Simulation summary

| formula | case | theory | remark | result |
|---|---|---|---|---|
| Mg-doped polar orthorhombic HfO2 (Pca2₁) with Mg on 3.12% of cation sites and charge-compensating vacancies on 1.56% of O sites | (111) epitaxial film, -1% biaxial strain, alloy modeled by one Hf31MgO63 SQS | r2SCAN | not checked against measurements | mean static permittivity (at fixed strain) 20.8; static permittivity normal to the film (at fixed strain) 21.8; mean optical permittivity 4.64; static permittivity along the long axis a (at fixed strain) 18.5; static permittivity along b (at fixed strain) 22.1; static permittivity along the polar axis c (at fixed strain) 21.7 |
| anatase-type TiO2 doped with 1 Ti-site Sc and 1 O-site F per 16 formula units | lowest arrangement found, stress-free, space group Pmm2, the ideal anatase cell's axes a ≤ b, single domain at 0 K and fixed strain | r²SCAN+rVV10 with PBEsol's Born charges and ε∞ | this method missed its lab check | mean static permittivity 48.0; static permittivity along a 52.1; static permittivity along b 66.5; static permittivity along c 25.5 |
| P42/nmc tetragonal Hf0.5Zr0.5O2 containing 6.25% lanthanum and 6.25% phosphorus on the metal sites | σ = 0, single SQS configuration, Hf14Zr14La2P2O64 | r2SCAN | the same calculation in r2SCAN+rVV10 missed its lab check; the tetragonal cell is distorted, and is tetragonal only on average; the cell is held, and may deform if free | mean static permittivity (at fixed strain) 43.5; lowest principal static permittivity (at fixed strain) 25.1; middle principal static permittivity (at fixed strain) 46.5; highest principal static permittivity (at fixed strain) 58.9 |
| P42/nmc-phase HfO2 whose cation sites are 12.5% La and whose O sites are 3.12% vacant, the vacancies compensating the dopant | σ = 0, single SQS configuration, Hf28La4O62 | HSE06 | the same calculation in r2SCAN+rVV10 missed its lab check; the tetragonal cell is distorted, and is tetragonal only on average; linear only in small fields; nearer to cubic than to tetragonal | mean static permittivity (at fixed strain) 30.9; lowest principal static permittivity (at fixed strain) 27.0; middle principal static permittivity (at fixed strain) 27.5; highest principal static permittivity (at fixed strain) 38.2 |
| tetragonal P42/nmc ZrO2 with Ce substituting 12.5% of the cations | Zr28Ce4O64 SQS supercell, one configuration, matched to the polar phase's (111) plane at -2% biaxial strain, own lowest-energy orientation | r²SCAN+rVV10 | this method missed its lab check | mean static permittivity (at fixed strain) 44.5; static permittivity normal to the film (at fixed strain, with its fourfold axis at about 55° to the film's normal) 59.5; lowest principal static permittivity (at fixed strain) 20.4; middle principal static permittivity (at fixed strain) 38.8; highest principal static permittivity (at fixed strain) 74.2 |
| rs-MgO | -2% biaxially strained (001) film, I4/mmm structure, pseudo-cubic axes a ≤ b, single-domain fixed-strain response at 0 K | r²SCAN+rVV10 with PBEsol's Born charges and ε∞ | not checked against measurements; r2SCAN+rVV10 misses the rise in permittivity seen in real (Be,Mg)O films | mean static permittivity 9.07; static permittivity normal to the film 11.7; static permittivity along a 7.78; static permittivity along b 7.78; static permittivity along c 11.7 |
| polar orthorhombic (Pca21) Hf0.5Zr0.5O2 with Er on 6.25% of the cation sites and compensating vacancies on 1.56% of the O sites | (111) film at -2% biaxial strain, one quasi-random Hf15Zr15Er2O63 cell | r2SCAN | not checked against measurements | mean static permittivity (at fixed strain) 22.5; static permittivity normal to the film (at fixed strain) 23.3; mean optical permittivity 4.81; static permittivity along the long axis a (at fixed strain) 19.4; static permittivity along b (at fixed strain) 23.5; static permittivity along the polar axis c (at fixed strain) 24.7 |
| silicon-doped HfO2 in the monoclinic P21/c structure (12.5% of cation sites, layer-by-layer filling of adjoining cation planes perpendicular to the ferroelectric phase's a axis) | no applied stress or strain, modeled with a Hf28Si4O64 cell | PBEsol | - | mean static permittivity (at fixed strain) 18.0; lowest principal static permittivity (at fixed strain) 14.9; middle principal static permittivity (at fixed strain) 18.9; highest principal static permittivity (at fixed strain) 20.3 |
| Sr-doped polar orthorhombic Hf0.5Zr0.5O2 (Pca2₁) with Sr on 6.25% of cation sites and charge-compensating vacancies on 3.12% of O sites | σ = 0, single SQS configuration, Hf15Zr15Sr2O62 | PBEsol | - | mean static permittivity (at fixed strain) 24.5; static permittivity along the long axis a (at fixed strain) 22.0; static permittivity along b (at fixed strain) 25.1; static permittivity along the polar axis c (at fixed strain) 26.3 |
| polar orthorhombic (Pca21) HfO2 with Ca on 6.25% of the cation sites and compensating vacancies on 3.12% of the O sites | (001) film at -2% biaxial strain, one quasi-random Hf30Ca2O62 cell | r²SCAN+rVV10 | not checked against measurements | mean static permittivity (at fixed strain) 19.5; static permittivity normal to the film (at fixed strain) 21.5; mean optical permittivity 4.63; static permittivity along the long axis a (at fixed strain) 17.5; static permittivity along b (at fixed strain) 19.6; static permittivity along the polar axis c (at fixed strain) 21.5 |
| La-doped polar orthorhombic ZrO2 (Pca2₁) with La on 6.25% of cation sites and charge-compensating vacancies on 1.56% of O sites | (001) epitaxial film, -3% biaxial strain, alloy modeled by one Zr30La2O63 SQS | r2SCAN | not checked against measurements | mean static permittivity (at fixed strain) 24.9; static permittivity normal to the film (at fixed strain) 28.9; mean optical permittivity 5.02; static permittivity along the long axis a (at fixed strain) 21.1; static permittivity along b (at fixed strain) 24.6; static permittivity along the polar axis c (at fixed strain) 28.9 |
| Y-substituted m-phase Hf0.5Zr0.5O2 (P21/c) with an Y cation fraction of 6.25% and a compensating O-vacancy fraction of 1.56% | σ = 0, single SQS configuration, Hf15Zr15Y2O63 | r2SCAN | - | mean static permittivity (at fixed strain) 18.5; lowest principal static permittivity (at fixed strain) 15.8; middle principal static permittivity (at fixed strain) 19.1; highest principal static permittivity (at fixed strain) 20.6 |
| monoclinic Hf0.5Zr0.5O2, space group P21/c, with Ge substituted on 6.25% of the cation sublattice | Hf15Zr15Ge2O64 SQS supercell, one configuration, matched to the polar phase's (001) plane at -1% biaxial strain, own lowest-energy orientation | r²SCAN+rVV10 | not checked against measurements | mean static permittivity (at fixed strain) 18.5; static permittivity normal to the film (at fixed strain, with its long axis along the film's normal and its twofold axis in the film's plane) 15.6; mean optical permittivity 4.75; lowest principal static permittivity (at fixed strain) 15.4; middle principal static permittivity (at fixed strain) 19.8; highest principal static permittivity (at fixed strain) 20.2 |
| polar orthorhombic (Pca21) ZrO2 with Al on 12.5% of the cation sites, Ti on 6.25% of the cation sites and compensating vacancies on 3.12% of the O sites | stress-free, one quasi-random Zr26Al4Ti2O62 cell | LDA | - | mean static permittivity (at fixed strain) 25.8; static permittivity along the long axis a (at fixed strain) 20.7; static permittivity along b (at fixed strain) 27.4; static permittivity along the polar axis c (at fixed strain) 29.2 |
| Sm-doped polar orthorhombic HfO2 (Pca2₁) with Sm on 6.25% of cation sites and charge-compensating vacancies on 1.56% of O sites | σ = 0, single SQS configuration, Hf30Sm2O63 | r²SCAN+rVV10 | - | mean static permittivity (at fixed strain) 21.4; static permittivity along the long axis a (at fixed strain) 19.0; static permittivity along b (at fixed strain) 22.7; static permittivity along the polar axis c (at fixed strain) 22.6 |
| tetragonal (P42/nmc) HfO2 with Zr on 25% of the cation sites, with the dopants filling adjacent cation planes in turn, normal to the polar phase's b axis | stress-free, Hf24Zr8O64 cell | LDA | the same calculation in r2SCAN+rVV10 missed its lab check; functionals disagree widely | mean static permittivity (at fixed strain) 51.0; lowest principal static permittivity (at fixed strain) 18.7; middle principal static permittivity (at fixed strain) 65.7; highest principal static permittivity (at fixed strain) 68.4 |
| RP-type layered perovskite Ca3Ti2O7 | (001) film at 0% biaxial strain, space group Cmc21, the ideal Ruddlesden-Popper cell's axes a ≤ b, single domain at 0 K and fixed strain | PBEsol | the same calculation in r2SCAN+rVV10 missed its lab check; the cell is polar, so this may be a frozen ferroelectric's response | mean static permittivity 74.7; static permittivity normal to the film 26.8; static permittivity along a 98.7; static permittivity along b 98.7; static permittivity along c 26.8 |
| rutile TiO2 with 1 Ti replaced by Mg and 2 by Ta in a supercell of 16 formula units | lowest-energy configuration found, relaxed at zero stress, space group Cm, ideal rutile axes a ≤ b, single domain, clamped, 0 K | r²SCAN+rVV10 with PBEsol's Born charges and ε∞ | this method missed its lab check; the rutile cell can't hold a distortion that may lower it; a very soft mode makes the permittivity uncertain along one axis; functionals disagree on how polar it is; the cell is polar, so this may be a frozen ferroelectric's response; undoped rutile TiO2 comes out much too soft | mean static permittivity 280; static permittivity along a 166; static permittivity along b 166; static permittivity along c 510 |
| anatase polymorph of TiO2 doped substitutionally with 2 Y (for Ti) and interstitially with 2 H per 8 formula units | lowest-energy config. found, stress = 0, SG P1, ideal anatase axes, a ≤ b, single domain, const. strain, T = 0 K | PBEsol | the same calculation in r2SCAN+rVV10 missed its lab check; the anatase cell is partly reconstructed | mean static permittivity 43.5; static permittivity along a 53.6; static permittivity along b 37.7; static permittivity along c 39.2 |
| rutile TiO2 with 1 Hf for Ti in 8 formula units | (110) film at -2% biaxial strain, space group C2/m, the ideal rutile cell's axes a ≤ b, single domain at 0 K and fixed strain | LDA | the same calculation in r2SCAN+rVV10 missed its lab check; a very soft mode makes the permittivity uncertain normal to the film; for one orientation of the dopants; undoped rutile TiO2 comes out much too soft | mean static permittivity 164; static permittivity normal to the film 327; static permittivity along a 198; static permittivity along b 198; static permittivity along c 97.5 |
| polar orthorhombic (Pca21) HfO2 with Ti on 3.12% of the cation sites | stress-free, one quasi-random Hf31TiO64 cell | PBEsol | - | mean static permittivity (at fixed strain) 23.4; static permittivity along the long axis a (at fixed strain) 20.9; static permittivity along b (at fixed strain) 26.0; static permittivity along the polar axis c (at fixed strain) 23.3 |
| monoclinic HfO2 (P21/c) | +1% biaxial strain relative to the polar phase's (111) plane, lowest-energy orientation for this phase | PBEsol | not checked against measurements | mean static permittivity (at fixed strain) 19.2; static permittivity normal to the film (at fixed strain, with its long axis at about 55° to the film's normal, its twofold axis at about 55° to the film's normal and the normal within its obtuse angle) 20.5; mean optical permittivity 5.14; lowest principal static permittivity (at fixed strain) 16.2; middle principal static permittivity (at fixed strain) 20.1; highest principal static permittivity (at fixed strain) 21.2 |
| P42/nmc-phase Hf0.25Zr0.75O2 whose cation sites are 3.12% Sr and whose O sites are 1.56% vacant, the vacancies compensating the dopant | σ = 0, single SQS configuration, Zr24Hf7SrO63 | r2SCAN | the same calculation in r2SCAN+rVV10 missed its lab check; the tetragonal cell is distorted, and is tetragonal only on average | mean static permittivity (at fixed strain) 40.5; lowest principal static permittivity (at fixed strain) 25.2; middle principal static permittivity (at fixed strain) 45.8; highest principal static permittivity (at fixed strain) 50.5 |
| monoclinic ZrO2, space group P21/c, with Ti substituted on 12.5% of the cation sublattice | Zr28Ti4O64 SQS supercell, one configuration, matched to the polar phase's (001) plane at +2% biaxial strain, own lowest-energy orientation | LDA | not checked against measurements | mean static permittivity (at fixed strain) 21.2; static permittivity normal to the film (at fixed strain, with its long axis in the film's plane and its twofold axis in the film's plane) 24.7; mean optical permittivity 5.52; lowest principal static permittivity (at fixed strain) 17.2; middle principal static permittivity (at fixed strain) 21.7; highest principal static permittivity (at fixed strain) 24.7 |
| t-HfO2 (space group P42/nmc) co-doped with 6.25% La and 6.25% Sc on cation sites plus 3.12% compensating V_O per O site | σ = 0, single SQS configuration, Hf28La2Sc2O62 | HSE06 | the same calculation in r2SCAN+rVV10 missed its lab check; the tetragonal cell is distorted, and is tetragonal only on average | mean static permittivity (at fixed strain) 31.5; lowest principal static permittivity (at fixed strain) 23.9; middle principal static permittivity (at fixed strain) 30.1; highest principal static permittivity (at fixed strain) 40.5 |
| monoclinic (P21/c) Hf0.5Zr0.5O2 | clamped to the polar phase's (101) plane at -1% biaxial strain, in its own lowest orientation, one quasi-random Hf16Zr16O64 cell | r²SCAN+rVV10 | not checked against measurements; the monoclinic phase is strongly distorted | mean static permittivity (at fixed strain) 42.9; static permittivity normal to the film (at fixed strain, with its long axis at about 45° to the film's normal, its twofold axis in the film's plane and the normal within its acute angle) 32.0; mean optical permittivity 4.70; lowest principal static permittivity (at fixed strain) 16.5; middle principal static permittivity (at fixed strain) 27.1; highest principal static permittivity (at fixed strain) 85.0 |
| P42/nmc-phase Hf0.5Zr0.5O2 whose cation sites are 3.12% Sr and whose O sites are 1.56% vacant, the vacancies compensating the dopant | Zr16Hf15SrO63 SQS supercell, one configuration, matched to the polar phase's (001) plane at 0% biaxial strain, own lowest-energy orientation | r2SCAN | the same calculation in r2SCAN+rVV10 missed its lab check; the tetragonal cell is distorted, and is tetragonal only on average | mean static permittivity (at fixed strain) 35.5; static permittivity normal to the film (at fixed strain, with its fourfold axis in the film's plane) 46.8; lowest principal static permittivity (at fixed strain) 20.5; middle principal static permittivity (at fixed strain) 34.8; highest principal static permittivity (at fixed strain) 51.2 |
| tetragonal P42/nmc Hf0.5Zr0.5O2 with Si substituting 18.8% of the cations | σ = 0, single SQS configuration, Hf13Zr13Si6O64 | LDA | the same calculation in r2SCAN+rVV10 missed its lab check; the tetragonal cell is distorted, and is tetragonal only on average; the cell is held, and may deform if free | mean static permittivity (at fixed strain) 25.3; lowest principal static permittivity (at fixed strain) 19.8; middle principal static permittivity (at fixed strain) 24.5; highest principal static permittivity (at fixed strain) 31.5 |
| gadolinium and germanium co-doped monoclinic HfO2 (P21/c) on 12.5% and 6.25% of cation sites respectively, with 3.12% of O sites vacant for charge compensation | σ = 0, single SQS configuration, Hf26Gd4Ge2O62 | HSE06 | a more distorted form of the stress-free monoclinic phase is lower | mean static permittivity (at fixed strain) 17.3; lowest principal static permittivity (at fixed strain) 15.0; middle principal static permittivity (at fixed strain) 17.6; highest principal static permittivity (at fixed strain) 19.2 |
| monoclinic ZrO2, space group P21/c, with Si substituted on 6.25% of the cation sublattice | Zr30Si2O64 SQS supercell, one configuration, matched to the polar phase's (111) plane at +2% biaxial strain, own lowest-energy orientation | r²SCAN+rVV10 | not checked against measurements | mean static permittivity (at fixed strain) 20.6; static permittivity normal to the film (at fixed strain, with its long axis at about 55° to the film's normal, its twofold axis at about 55° to the film's normal and the normal within its obtuse angle) 21.0; mean optical permittivity 4.92; lowest principal static permittivity (at fixed strain) 17.3; middle principal static permittivity (at fixed strain) 21.8; highest principal static permittivity (at fixed strain) 22.8 |
| Ca-substituted m-phase HfO2 (P21/c) with a Ca cation fraction of 3.12% and a compensating O-vacancy fraction of 1.56% | Hf31CaO63 SQS supercell, one configuration, matched to the polar phase's (001) plane at -3% biaxial strain, own lowest-energy orientation | r2SCAN | not checked against measurements | mean static permittivity (at fixed strain) 16.5; static permittivity normal to the film (at fixed strain, with its long axis along the film's normal and its twofold axis in the film's plane) 14.5; mean optical permittivity 4.54; lowest principal static permittivity (at fixed strain) 14.0; middle principal static permittivity (at fixed strain) 17.3; highest principal static permittivity (at fixed strain) 18.1 |
| perovskite PbTiO3 | (001) film at 0% biaxial strain, space group Amm2, pseudocubic axes a ≤ b, single domain at 0 K and fixed strain | r²SCAN+rVV10 with PBEsol's Born charges and ε∞ | this method missed its lab check; functionals disagree over twofold along one direction; the cell is polar, so this may be a frozen ferroelectric's response | mean static permittivity 333; static permittivity normal to the film 398; static permittivity along a 300; static permittivity along b 300; static permittivity along c 398 |